compound, system, functional, remark, result
a-InGaZnO (In:Ga:Zn = 5:1:3), "O atom (bonded to 3 In at 2.07 to 2.19 Å), defect-free, quenched sample 6", r2SCAN with semicore states, such values missed their lab check; a learned potential made the glass, quadrupole coupling C_Q of ¹⁷O 3.60 MHz
amorphous In-Ga-O with In:Ga = 1:1, "O atom (bonded to 1 In and 2 Ga; 2.75 Å from the defect) at interstitial H (charge +1; as a hydroxyl; nearest metals Ga at 2.4 Å, Ga at 2.4 Å, In at 2.8 Å, In at 2.9 Å and Ga at 3.0 Å)", DFT (r2SCAN), such values missed their lab check; a learned potential made the glass; includes a lasting rearrangement of the glass, quadrupole coupling C_Q of ¹⁷O 5.54 MHz; field-gradient asymmetry η 0.69
amorphous In-Zn-O with In:Zn = 2:1, "O atom (bonded to 3 In and 1 Zn at 1.88 to 2.24 Å), defect-free, quenched sample 8", r2SCAN with semicore states, such values missed their lab check; a learned potential made the glass, quadrupole coupling C_Q of ¹⁷O -2.06 MHz
amorphous In-Zn-O with In:Zn = 5:1, "O atom (bonded to 3 In and 1 Zn; 3.62 Å from the defect) at interstitial H (charge -1; as a hydroxyl; nearest metals Zn at 2.5 Å, Zn at 2.6 Å, In at 2.7 Å, In at 2.7 Å and In at 2.8 Å)", DFT (r2SCAN), "such values missed their lab check; a learned potential made the glass; it may ionize in a larger cell; metals trap two of the electrons, and in HSE06 such forms are almost never as stable as charge +1; the sign means little, as η is near 1", quadrupole coupling C_Q of ¹⁷O -2.62 MHz; field-gradient asymmetry η 0.96
amorphous Ga-Zn-O with Ga:Zn = 1:2, "O atom (bonded to 1 Ga and 3 Zn; 2.46 Å from the defect) at an O vacancy holding two H (charge +2; as one H on metal and a hydroxyl; the missing O was bonded to 2 Ga and 1 Zn; nearest metals Ga at 1.9 Å, Ga at 1.9 Å, Ga at 2.9 Å, Zn at 3.0 Å and Zn at 3.3 Å)", DFT (r2SCAN), such values missed their lab check; a learned potential made the glass, quadrupole coupling C_Q of ¹⁷O 3.00 MHz; field-gradient asymmetry η 0.88
amorphous In-Zn-O with In:Zn = 1:1, "O atom (bonded to 3 In and 1 Zn; 3.69 Å from the defect) at interstitial H (charge +1; as a hydroxyl; nearest metals In at 2.6 Å, In at 2.6 Å, In at 2.8 Å, Zn at 2.9 Å and Zn at 3.1 Å)", LAK on r2SCAN geometries, such values missed their lab check; a learned potential made the glass, quadrupole coupling C_Q of ¹⁷O -2.90 MHz
amorphous Ga-Zn-O with Ga:Zn = 1:1, "O atom (bonded to 1 Ga and 3 Zn; 3.04 Å from the defect) at an O vacancy (charge 0; the missing O was bonded to 2 Ga and 1 Zn; nearest metals Ga at 1.5 Å, Ga at 1.7 Å, Zn at 2.5 Å, Ga at 3.5 Å and Ga at 3.8 Å)", DFT (r2SCAN), such values missed their lab check; a learned potential made the glass, quadrupole coupling C_Q of ¹⁷O 2.17 MHz; field-gradient asymmetry η 0.35
a-InGaZnO (In:Ga:Zn = 1:3:2), "O atom (bonded to 1 Ga and 2 Zn at 1.80 to 1.99 Å), defect-free, quenched sample 8", r2SCAN with semicore states, such values missed their lab check; a learned potential made the glass, quadrupole coupling C_Q of ¹⁷O 3.76 MHz
amorphous In-Ga oxide (In:Ga = 3:1), "O atom (bonded to 3 In and 1 Ga at 1.82 to 2.44 Å), defect-free, quenched sample 8", r2SCAN with semicore states, such values missed their lab check; a learned potential made the glass, quadrupole coupling C_Q of ¹⁷O 2.96 MHz
a-InGaZnO (In:Ga:Zn = 1:1:2), "O atom (bonded to 1 Ga and 3 Zn; 2.58 Å from the defect) at interstitial H (charge +1; as a hydroxyl; nearest metals Ga at 2.4 Å, Zn at 2.5 Å, Ga at 2.7 Å, Zn at 2.8 Å and In at 2.9 Å)", DFT (r2SCAN), such values missed their lab check; a learned potential made the glass, quadrupole coupling C_Q of ¹⁷O -2.02 MHz; field-gradient asymmetry η 0.31
a-InGaZnO (In:Ga:Zn = 10:1:1), "O atom (bonded to 3 In and 1 Zn; 2.95 Å from the defect) at an O vacancy with one H 3.3 Å away (charge -1; as H on metal; the missing O was bonded to 2 Ga and 1 Zn; the metals nearest to the vacant site are Ga at 1.6 Å, In at 2.0 Å, Ga at 2.2 Å, Zn at 3.3 Å and In at 3.7 Å)", HSE06 on r2SCAN geometries, "such values missed their lab check; a learned potential made the glass; it may ionize in a larger cell; metals trap two of the electrons, and in HSE06 such forms are almost never as stable as charge +1; includes a lasting rearrangement of the glass", quadrupole coupling C_Q of ¹⁷O -1.36 MHz
a-InGaZnO (In:Ga:Zn = 2:3:1), "O atom (bonded to 1 In and 2 Ga at 1.83 to 2.16 Å), defect-free, quenched sample 3", LAK on r2SCAN geometries, such values missed their lab check; a learned potential made the glass, quadrupole coupling C_Q of ¹⁷O 4.47 MHz
a-InGaZnO (In:Ga:Zn = 3:2:1), "O atom (bonded to 3 In and 1 Ga; 2.40 Å from the defect) at an O vacancy (charge +2; the missing O was bonded to 2 In, 1 Ga and 1 Zn; nearest metals In at 2.3 Å, In at 2.3 Å, Ga at 2.3 Å, Zn at 2.4 Å and Ga at 3.6 Å)", HSE06 on r2SCAN geometries, "such values missed their lab check; a learned potential made the glass; includes a lasting rearrangement of the glass; the sign means little, as η is near 1", quadrupole coupling C_Q of ¹⁷O 2.71 MHz
a-InGaZnO (In:Ga:Zn = 2:1:2), "O atom (bonded to 1 In, 1 Ga and 1 Zn; to 2 In and 1 Ga without the defect; 2.71 Å from the defect) at an O vacancy with one H 2.2 Å away (charge -1; as H on metal; the missing O was bonded to 3 In and 1 Ga; the metals nearest to the vacant site are Ga at 1.6 Å, In at 2.2 Å, In at 2.5 Å, In at 2.5 Å and Ga at 3.4 Å)", HSE06 on r2SCAN geometries, "such values missed their lab check; a learned potential made the glass; it may ionize in a larger cell; metals trap two of the electrons, and in HSE06 such forms are almost never as stable as charge +1", quadrupole coupling C_Q of ¹⁷O -4.29 MHz
amorphous Ga-Zn-O with Ga:Zn = 1:5, "O atom (bonded to 4 Zn; 3.48 Å from the defect) at interstitial H (charge -1; as a hydroxyl; nearest metals Zn at 2.4 Å, Zn at 2.5 Å, Zn at 2.5 Å, Zn at 2.8 Å and Zn at 3.1 Å)", HSE06 on r2SCAN geometries, "such values missed their lab check; a learned potential made the glass; it may ionize in a larger cell; metals trap two of the electrons, and in HSE06 such forms are almost never as stable as charge +1", quadrupole coupling C_Q of ¹⁷O -1.95 MHz
amorphous In-Ga-O with In:Ga = 1:5, "O atom (bonded to 3 Ga; 2.78 Å from the defect) at an O vacancy holding one H (charge +1; as H on metal; the missing O was bonded to 3 Ga; nearest metals Ga at 1.5 Å, Ga at 1.9 Å, Ga at 3.4 Å, Ga at 3.6 Å and Ga at 3.6 Å)", DFT (r2SCAN), such values missed their lab check; a learned potential made the glass; includes a lasting rearrangement of the glass, quadrupole coupling C_Q of ¹⁷O 5.42 MHz; field-gradient asymmetry η 0.46
amorphous In-Ga-Zn oxide (In:Ga:Zn = 3:1:1), "O atom (bonded to 1 In, 1 Ga and 2 Zn at 1.87 to 2.30 Å), defect-free, quenched sample 8", LAK on r2SCAN geometries, "such values missed their lab check; a learned potential made the glass; the sign means little, as η is near 1", quadrupole coupling C_Q of ¹⁷O 1.77 MHz
amorphous Ga-Zn-O with Ga:Zn = 2:1, "O atom (bonded to 2 Ga and 1 Zn; 3.36 Å from the defect) (the higher in coupling of 2 such) at an O vacancy with two H 3.4 and 5.8 Å away (charge +2; as one H on metal and a hydroxyl; the missing O was bonded to 2 Ga and 1 Zn; the metals nearest to the vacant site are Ga at 1.7 Å, Ga at 2.0 Å, Zn at 2.2 Å, Ga at 3.3 Å and Zn at 3.4 Å)", DFT (r2SCAN), such values missed their lab check; a learned potential made the glass; includes a lasting rearrangement of the glass, quadrupole coupling C_Q of ¹⁷O 6.13 MHz; field-gradient asymmetry η 0.37
amorphous-phase InGaZnO₄, "O atom (bonded to 2 Ga and 1 Zn; 3.03 Å from the defect) at an O vacancy with one H 2.2 Å away (charge -1; as H on metal; the missing O was bonded to 1 In, 1 Ga and 1 Zn; the metals nearest to the vacant site are In at 1.6 Å, Ga at 1.7 Å, Zn at 2.5 Å, Zn at 2.7 Å and Ga at 3.7 Å)", DFT (r2SCAN), "such values missed their lab check; a learned potential made the glass; metals trap two of the electrons, and in HSE06 such forms are almost never as stable as charge +1", quadrupole coupling C_Q of ¹⁷O 4.71 MHz; field-gradient asymmetry η 0.47
a-InGaZnO (In:Ga:Zn = 2:1:3), "O atom (bonded to 2 In and 2 Zn at 1.96 to 2.25 Å), defect-free, quenched sample 3", r2SCAN with semicore states, such values missed their lab check; a learned potential made the glass, quadrupole coupling C_Q of ¹⁷O 2.73 MHz
a-InGaZnO (In:Ga:Zn = 1:1:4), "O atom (bonded to 1 Ga and 3 Zn; 3.05 Å from the defect) at an O vacancy holding one H (charge +1; as H on metal; the missing O was bonded to 1 In and 3 Zn; nearest metals Zn at 1.8 Å, Zn at 1.8 Å, Zn at 2.0 Å, In at 2.4 Å and Ga at 3.6 Å)", HSE06 on r2SCAN geometries, such values missed their lab check; a learned potential made the glass, quadrupole coupling C_Q of ¹⁷O -2.51 MHz
amorphous Ga2O3, "O atom (bonded to 3 Ga; 2.08 Å from the defect) at an O vacancy with one H 2.1 Å away (charge -1; as H on metal; the missing O was bonded to 3 Ga; the metals nearest to the vacant site are Ga at 1.4 Å, Ga at 1.6 Å, Ga at 2.2 Å, Ga at 3.2 Å and Ga at 3.6 Å)", HSE06 on r2SCAN geometries, such values missed their lab check; a learned potential made the glass; metals trap two of the electrons, quadrupole coupling C_Q of ¹⁷O 6.67 MHz
amorphous In-Ga-Zn oxide (In:Ga:Zn = 1:2:1), "O atom (bonded to 2 Ga and 2 Zn; 2.64 Å from the defect) at an O vacancy (charge +2; the missing O was bonded to 2 Ga and 1 Zn; nearest metals Ga at 1.9 Å, Zn at 2.3 Å, Ga at 2.6 Å, Zn at 3.2 Å and Zn at 3.2 Å)", DFT (r2SCAN), such values missed their lab check; a learned potential made the glass, quadrupole coupling C_Q of ¹⁷O 2.47 MHz; field-gradient asymmetry η 0.66
amorphous In-Ga-Zn oxide (In:Ga:Zn = 2:1:1), "O atom (bonded to 3 In and 1 Ga; 3.31 Å from the defect) at an O vacancy with one H 2.1 Å away (charge -1; as H on metal; the missing O was bonded to 2 Ga and 1 Zn; the metals nearest to the vacant site are Ga at 1.6 Å, Zn at 1.9 Å, Ga at 1.9 Å, Ga at 2.7 Å and Zn at 3.4 Å)", HSE06 on r2SCAN geometries, "such values missed their lab check; a learned potential made the glass; it may ionize in a larger cell; metals trap two of the electrons, and in HSE06 such forms are almost never as stable as charge +1", quadrupole coupling C_Q of ¹⁷O -1.20 MHz
amorphous-phase In₂O₃, "O atom (bonded to 4 In at 2.15 to 2.28 Å), defect-free, quenched sample 6", LAK on r2SCAN geometries, such values missed their lab check; a learned potential made the glass, quadrupole coupling C_Q of ¹⁷O 2.09 MHz
amorphous In-Zn-O with In:Zn = 1:5, "O atom (bonded to 1 In and 3 Zn at 1.90 to 2.08 Å), defect-free, quenched sample 6", r2SCAN with semicore states, such values missed their lab check; a learned potential made the glass, quadrupole coupling C_Q of ¹⁷O -2.63 MHz
amorphous In-Ga-O with In:Ga = 1:2, "O atom (bonded to 1 In and 2 Ga; 3.81 Å from the defect) at interstitial H (charge -1; as H on metal; nearest metals In at 1.8 Å, Ga at 2.3 Å, Ga at 2.5 Å, In at 3.0 Å and In at 3.1 Å)", HSE06 on r2SCAN geometries, such values missed their lab check; a learned potential made the glass; usually not the lowest form at this charge, quadrupole coupling C_Q of ¹⁷O -5.59 MHz
amorphous In-Zn-O with In:Zn = 1:3, "O atom (bonded to 2 In and 2 Zn; 3.88 Å from the defect) at interstitial H (charge +1; as a hydroxyl; nearest metals Zn at 2.2 Å, Zn at 2.3 Å, Zn at 2.5 Å, Zn at 2.7 Å and Zn at 2.7 Å)", HSE06 on r2SCAN geometries, such values missed their lab check; a learned potential made the glass, quadrupole coupling C_Q of ¹⁷O -3.44 MHz
a-InGaZnO (In:Ga:Zn = 4:1:1), "O atom (bonded to 3 In; 2.78 Å from the defect) at an O vacancy (charge +2; the missing O was bonded to 2 In and 1 Ga; nearest metals In at 2.3 Å, Ga at 2.6 Å, In at 2.8 Å, Zn at 3.0 Å and In at 3.8 Å)", LAK on r2SCAN geometries, such values missed their lab check; a learned potential made the glass, quadrupole coupling C_Q of ¹⁷O 5.09 MHz
amorphous In-Ga oxide (In:Ga = 2:1), "O atom (bonded to 2 In and 1 Ga; 2.96 Å from the defect) at an O vacancy holding two H (charge +2; as one H on metal and a hydroxyl; the missing O was bonded to 2 In and 1 Ga; nearest metals Ga at 1.9 Å, In at 2.2 Å, In at 2.2 Å, In at 3.4 Å and In at 3.7 Å)", HSE06 on r2SCAN geometries, such values missed their lab check; a learned potential made the glass, quadrupole coupling C_Q of ¹⁷O 5.10 MHz
a-InGaZnO (In:Ga:Zn = 5:1:6), "O atom (bonded to 2 In and 2 Zn; to 2 In and 1 Zn without the defect; 2.75 Å from the defect) at an O vacancy holding one H (charge -1; as H on metal; the missing O was bonded to 2 In and 2 Zn; nearest metals Zn at 2.0 Å, In at 2.0 Å, Zn at 2.2 Å, In at 2.4 Å and Zn at 3.1 Å)", LAK on r2SCAN geometries, "such values missed their lab check; a learned potential made the glass; it may ionize in a larger cell; metals trap two of the electrons, and in HSE06 such forms are almost never as stable as charge +1", quadrupole coupling C_Q of ¹⁷O 3.11 MHz
amorphous Ga-Zn-O with Ga:Zn = 5:1, "O atom (bonded to 3 Ga; 3.19 Å from the defect) at an O vacancy holding two H (charge 0; as two H on metals; the missing O was bonded to 3 Ga; nearest metals Ga at 1.7 Å, Ga at 1.9 Å, Ga at 2.1 Å, Zn at 2.9 Å and Ga at 3.0 Å)", HSE06 on r2SCAN geometries, such values missed their lab check; a learned potential made the glass, quadrupole coupling C_Q of ¹⁷O 6.12 MHz